r2SCAN meta-GGA run on manganese impurity at the (10-13)[1-210] symmetric tilt boundary in hexagonal close-packed ruthenium, most stable site, one solute atom per 0.67 nm² finished: shortest Mn-Ru distance from the solute = 2.50 Å, Bader charge of the Mn solute = 0.70 e, Hirshfeld magnetic moment of the Mn solute = 3.23 μB, Voronoi volume of the Mn solute = 14.0 Å³
r2SCAN meta-GGA run on substitutional Mn on Al sites at the RuAl(110)/TiN(111) interface (Ti-terminated TiN), most stable site, one solute atom per 1.64 nm², matched at 13:21 surface cells, rotated by 11.3°, TiN strained by 1.7% and -1.2% (remark: an idealized interface, with no sites tried inside the TiN) finished: shortest Mn-Ru distance from the solute = 2.56 Å, shortest Mn-Al distance from the solute = 2.81 Å, Bader charge of the Mn solute = 0.71 e, Hirshfeld magnetic moment of the Mn solute = 3.12 μB, Voronoi volume of the Mn solute = 13.5 Å³
r2SCAN meta-GGA run on Mn substituting for Al at the Σ3 (112)[1-10] symmetric tilt grain boundary in CsCl-type RuAl, most stable site, one solute atom per 0.87 nm² (remark: the host has moments that may be an artifact) finished: shortest Mn-Ru distance from the solute = 2.53 Å, shortest Mn-Al distance from the solute = 2.99 Å, Bader charge of the Mn solute = 0.69 e, Hirshfeld magnetic moment of the Mn solute = 3.01 μB, Voronoi volume of the Mn solute = 13.5 Å³